We ran r2SCAN+rVV10 on the band of the wag of SiH2 bonded to C and Ge (mixed with the rock of CH3 bonded to Si; Si-C stretch of CH3 bonded to Si; one mode per cell) at the reacting site after the step SiH3CH3(g) → SiH2CH3* + H* (at two bonded surface atoms (bare Ge and bare Ge)) on otherwise H-terminated Ge(110) (1.4 nm² supercell) (remark: the product may have lower forms) and found that its fraction of the band's vibrational character from the assigned motion is 43 %.
We ran DFT-PBEsol on Si-doped antipolar orthorhombic Pbca Hf0.5Zr0.5O2 with 6.25% of the cation sites occupied by Si (polar-phase (001) in-plane lattice, ε_∥ = -3%, this phase in its lowest-energy epitaxial orientation, single quasirandom Hf15Zr15Si2O64 supercell) (remark: not checked against measurements) and found that its minimum pseudocubic lattice parameter is 4.867 Å, its middle pseudocubic lattice parameter is 5.124 Å and its longest pseudocubic lattice parameter is 5.221 Å.
We ran ωB97M-V//ωB97X-D3(BJ) on the gas-phase ligand exchange IrCl3 + Zn(C2H5)2 → Ir(C2H5)Cl2 + Zn(C2H5)Cl (remark: not checked against measurements; a species has a lower, rearranged form; strong spin-orbit coupling is left out) and found that its ΔH_rxn at 298 K is -179.3 kJ/mol, its Δ_rG(100 °C, 1 bar) is -179.0 kJ/mol, its Δ_rG(200 °C, 1 bar) is -179.1 kJ/mol, its Δ_rG(300 °C, 1 bar) is -179.2 kJ/mol and its Δ_rG(400 °C, 1 bar) is -179.3 kJ/mol.
When a magnesium–vacancy defect pair (Mg_Zr–Vac_O) in monoclinic zirconia (space group P2_1/c) (minimum-energy configuration at every charge state) is calculated with DFT-HSE06 (remark: the supercell may bias an open shell's anisotropy; a doubtful electronic state; not checked against measurements), the (0/-1) charge transition level above the VBM at -1.5% hydrostatic volume change is 4.372 eV, the (0/-1) charge transition level above the VBM at +1.5% hydrostatic volume change is 4.358 eV, the (0/-1) charge transition level above the VBM at -2% biaxial strain in the (001) plane is 4.529 eV, the (0/-1) charge transition level above the VBM at +2% biaxial strain in the (001) plane is 4.269 eV, the thermodynamic transition level ε(0/-1) relative to the valence band maximum, uniaxial stress along [100] giving -1% strain is 4.386 eV and the thermodynamic transition level ε(0/-1) relative to the valence band maximum, uniaxial stress along [100] giving +1% strain is 4.331 eV.
We ran rev-vdW-DF2//r2SCAN+rVV10 on the reaction [C5H7O2]* + MoOF4 → F* + [C5H7O2]MoOF3* at a full inhibitor layer of acetylacetone (enol) (bound by Hacac → C5H7O2* + ½ H2; 3.3 per nm²) on pristine Mo(110) (1.54 nm² surface unit cell) (remark: not checked against measurements; from a constrained structure, not a true saddle) and found that its ΔE_TS (vs. separated reactants) is 0.17 eV.
When gaseous Mo(CO)2(CNMe)⁺ (doublet, cation of: dicarbonyl(methyl isocyanide)molybdenum) is calculated with PBE0-D3(BJ)//ωB97X-D3(BJ) (remark: a ground state's spin is unsure), the ΔE_elec (quartet − doublet) is 0.26 eV.
We ran DFT-HSE06 on tungsten in an interstitial position (W_i) in ceria (CeO2) (space group Fm-3m) (remark: a lower state may be missing; spin-orbit coupling matters here, and is left out; less sure for a partly filled d or f shell; r2SCAN misplaces the host's 4f levels; a charge may not be stable; the host's gap may be too narrow; this method missed its lab check) and found that its (4+/3+) thermodynamic transition level above the valence band edge is 2.24 eV, its (4+/3+) thermodynamic transition level below the conduction band edge is 1.39 eV, its (3+/2+) thermodynamic transition level above the valence band edge is 2.25 eV and its (3+/2+) thermodynamic transition level below the conduction band edge is 1.38 eV.
When the second intermediate in the aqueous cleavage of the Si-N bond of Si(NHSiH3)2F-NHSiH3 (a cluster model of silicon nitride) by F⁻ with NH4⁺ (3 further explicit waters, etchant at 1 mol/L, its parts already together, associative path; at this point: adduct) is calculated with B3LYP-D4/C-PCM, the length of the Si–N bond to the leaving group is 1.867 Å.